When the gas-phase dissociation ZrCl3(NEtMe) → ZrCl2(NEtMe) + Cl is calculated with PBE0-D3(BJ)//ωB97X-D3(BJ) (remark: not checked against measurements), the ΔE_diss(0 K) is 4.99 eV.
When the gas-phase dissociation SeMe(SiH3) → SeMe + SiH3 is calculated with ωB97M-V//ωB97X-D3(BJ) (remark: not checked against measurements), the ΔE_diss(0 K) is 3.11 eV.
We ran B2GP-PLYP-D3(BJ)//ωB97X-D3(BJ) on the gas-phase dissociation MoO2Cl(NH2) → MoO2(NH2) + Cl (remark: not checked against measurements) and found that its ΔE_diss(0 K) is 4.42 eV.
When the gas-phase dissociation AlMe(NMe3) → Al(NMe3) + CH3 is calculated with ωB97M-V//ωB97X-D3(BJ) (remark: not checked against measurements), the ΔE_diss(0 K) is 3.08 eV.